Calculated properties

MS-PBEl run on IrNiSi₂Zr in I4̄m2, no. 119 finished: electronic density of states near the Fermi level (within about 0.2 eV) = 0.518 states/eV per atom
LDA run on Cl₆InSeTl in I4̄, no. 82, -1.6% [001] uniaxial strain finished: energy relative to the unstrained structure = 0.467 meV atom⁻¹, uniaxial stress σ (positive in tension) = -0.385 GPa
WC run on VMo3Ru4 in P-6m2 finished: electronic density of states near the Fermi level (within about 0.2 eV) = 1.111 states/eV per atom, spin polarization P close to the Fermi level = -2.35 %, largest atomic spin magnetic moment = 0.531 Bohr magnetons
TM run on Au₄CuMg₂ in I4/mmm, no. 139 finished: ΔE_f = -0.23 eV/atom
r2SCAN+SOC run on AlRu₇ in P6̄m2, no. 187 finished: V/N = 13.5 Å^3/atom
mBEEF run on PtNiAl2 in P4/mmm finished: V/N = 12.8 Å^3/atom
r2SCAN run on AlGa₄N₆Y in P3m1, no. 156 finished: V/N = 12.2 Å^3/atom
HSE06+D3(BJ) run on Cu2MoBr6 in R-3, -1.2% biaxial strain in the (0001) plane finished: magnetic moment = 0.22 μB/atom
MACE-MPA-0 (machine-learned potential) run on CdCu₂SeSiTe₃ in Cm, no. 8 (remark: without LO-TO splitting) finished: ω_max(Γ) = 335 cm⁻¹
HSE06 run on BiNa₂SeTe₃Y in Pm, no. 6 finished: calculated energy band gap = 2.14 eV
vdW-DF3-opt2 run on NiSi₂ in Fm3̄m, no. 225, -2.25% (110) biaxial strain (remark: without LO-TO splitting) finished: ω_max(Γ) = 358 cm⁻¹
PET-OMAD-S (machine-learned potential) run on NbTa₂W₅ in Pmm2, no. 25 finished: K_0 = 250 GPa
PET-OMat-S (machine-learned potential) run on SnTa₂ in P6₃/mmc, no. 194, same cell size and shape as Ta₂Al finished: lowest zone-centre optic mode frequency (negative when imaginary) = -112.7 cm⁻¹
PET-MAD-S 1.6+D3(BJ) (machine-learned potential) run on AlAs₄GaIn₄P₂ in Cm, no. 8, +1.5% (001) biaxial strain finished: lowest zone-centre optic mode frequency (negative when imaginary) = 45.68 cm⁻¹
HSE06 run on Ba2Y2Li3Ag in I4mm finished: ΔE_f = 0.04 eV/atom
MS2 run on CoH₆La in R3̄m, no. 166, -1.5% (0001) biaxial strain finished: energy relative to the unstrained structure = 2.399 meV atom⁻¹, mean biaxial stress (tension positive) = -3.008 GPa
ωB97X run on As₂B₄PSb in Pmm2, no. 25, +1% biaxial strain in (100), no Poisson relaxation finished: calculated E_g^dir = 6.009 eV
PET-MAD-S 1.6 (machine-learned potential) run on AgAl₃Ge₂La₃ in P6̄2m, no. 189 finished: G_VRH = 26.28 GPa, Hill-averaged Young's modulus = 69.62 GPa, c11 = 78.62 GPa, c12 = 53.46 GPa, c13 = 52.65 GPa, c33 = 137.6 GPa
r2SCAN run on Cu₄Sc₃Si₂ in P6̄2m, no. 189 finished: electron-phonon resistivity at 300 K = 20.7 uOhm cm
r2SCAN run on Pb2Sn2SeTe3 in R-3m finished: unit-cell parameter a = 4.499 angstrom, unit-cell edge length c = 44.09 angstrom, volumetric mass density = 7.178 g/cm³, avg. NN distance r_NN = 3.158 angstrom
LC-ωPBE run on ordered Ge₀.₂₅Si₀.₇₅ in I4̄2d, no. 122, +3% [100] uniaxial strain finished: calculated E_g^dir = 5.096 eV, energy relative to the unstrained structure = 8.356 meV atom⁻¹, uniaxial stress σ (positive in tension) = 4.551 GPa
r2SCAN run on B4NAs2Bi in I-4 (remark: without LO-TO splitting) finished: ω_max(Γ) = 776 cm⁻¹
PET-MAD-S 1.6 (machine-learned potential) run on ordered Sr₀.₇₅Ca₀.₂₅Br₂ in I4/mmm, no. 139 (remark: without LO-TO splitting) finished: ω_max(Γ) = 164 cm⁻¹
PBEsol run on Cl₂F₂KRb in Cmcm, no. 63 finished: electron effective mass = 1.42 m0